Computed values

amorphous indium zinc oxide with an atomic In:Zn ratio of 2:1, O atom (bonded to 2 In and 1 Zn; 2.61 Å from the defect) at an O vacancy with one H 3.8 Å away (charge -1; as H on metal; the missing O was bonded to 3 In and 1 Zn; the metals nearest to the vacant site are Zn at 1.8 Å, In at 1.8 Å, In at 2.2 Å, Zn at 2.9 Å and In at 3.2 Å) by HSE06 on r²SCAN geometries (remark: such values missed their lab check; a learned potential made the glass; it may ionize in a larger cell; metals trap two of the electrons, and in HSE06 such forms are almost never as stable as charge +1) => quadrupole coupling C_Q of ¹⁷O 3.99 MHz